1. Cs4TiGeCl12 (R-3m), neutral interstitial oxygen atom, 36-atom simulation cell: DFT (PBE) displacement d_max of the most displaced host atom 1.112 Å
2. Hf3NbO8 (Pmm2), neutral hafnium interstitial, 24-atom simulation cell: DFT (PBE) displacement d_max of the most displaced host atom 0.242 Å
3. Cu2Cd5 (P63/mmc), neutral H interstitial, 28-atom cell: DFT (PBE) displacement d_max of the most displaced host atom 0.203 Å
4. TaHf5CN5 (P3m1), neutral carbon interstitial, 36-atom simulation cell: r2SCAN meta-GGA displacement d_max of the most displaced host atom 0.709 Å
5. InGaAlP3 (Imm2), neutral aluminum interstitial, 30-atom simulation cell: DFT (PBE) displacement d_max of the most displaced host atom 0.164 Å
6. NbWSe2Te2 (P-6m2), neutral interstitial copper atom, 24-atom simulation cell: rev-vdW-DF2 displacement d_max of the most displaced host atom 0.265 Å
7. ordered Ge0.9Si0.1 (Cm), neutral interstitial hydrogen atom, 30-atom simulation cell: DFT (PBEsol) displacement d_max of the most displaced host atom 0.505 Å
8. CdZnSnGeO6 (R3), neutral tin interstitial, 40-atom simulation cell: DFT (PBE) displacement d_max of the most displaced host atom 2.905 Å
9. ordered MoS1.5Te0.5 (P3m1), neutral interstitial lithium atom, 36-atom simulation cell: rev-vdW-DF2 displacement d_max of the most displaced host atom 1.459 Å
10. TiSiO4 (I-4m2), neutral titanium interstitial, (001) biaxial strain ε = -1.5% (indexed on the ordered crystal's axes), 24 atoms per cell: DFT (PBE) displacement d_max of the most displaced host atom 0.541 Å
11. zinc-blende GaAs (F-43m), neutral interstitial lithium atom, 32-atom simulation cell: r2SCAN meta-GGA displacement d_max of the most displaced host atom 0.060 Å
12. LiBC5 (Amm2), neutral boron interstitial, 28-atom simulation cell: DFT (PBE) displacement d_max of the most displaced host atom 0.420 Å